Simulation summary

HSE06 run on zinc oxide (ZnO), V_O–V_O pair (remark: v_O–v_O(+4) may not be converged; shallow levels aren't counted) finished: q_max (most positive stable charge) = 4 e
r2SCAN run on orthorhombic Mo2C, ruthenium dissolved at low concentration (remark: it replaces Mo; with a chemical potential of -0.08 eV for the replaced atom) finished: solution energy relative to the elemental solute = 0.74 eV
r2SCAN with HSE06 band edges run on aluminum tin oxide (Al4SnO7) [Pmn21], point defect F_O, crystallographic site 4b, atomic coordinates (0.15, 0.2, 0.66) finished: charge-state transition level (+1/0) referenced to the VBM = 3.68 eV, charge-state transition level (+1/0) under the CBM = 0.98 eV
r2SCAN with HSE06 band edges run on defect spinel Zn2Ti3O8, point defect H_i (remark: further charges may be stable) finished: N_unpaired (q = +1) = 0.00, N_unpaired (q = 0) = 1
r2SCAN run on copper manganese titanium sulfide (Cu2MnTi3S8) [R-3m], (10-11) slab, top layer half a plane of Ti, then Cu finished: surface energy σ = 0.8 J/m²
r2SCAN+rVV10 run on cadmium gallium tin arsenide (CdGa2SnAs4) [I-42m], (110) slab, top layer half a plane of Ga2As2, then CdSnAs2 finished: average surface stress (fxx + fyy)/2 (positive in tension) = 1.2 N/m
r2SCAN with HSE06 band edges run on Ge1 S2 [I-42d], point defect V_S, growth conditions most conducive to defect formation finished: ΔEf(q = +2) with the Fermi energy at the VBM = -0.72 eV, ΔEf(q = +1) with the Fermi energy at the VBM = 0.71 eV, ΔEf(q = 0) with the Fermi energy at the VBM = 0.98 eV, ΔEf(q = -1) with the Fermi energy at the VBM = 3.27 eV, ΔEf(q = -2) with the Fermi energy at the VBM = 5.86 eV
PBE0 run on β-Ga2O3 [C2/m], Al on Ga's site next to S on O's site (remark: the host may rearrange around Al_Ga–S_O(+4)) finished: charge-state transition level (+4/+2) referenced to the VBM = 1.63 eV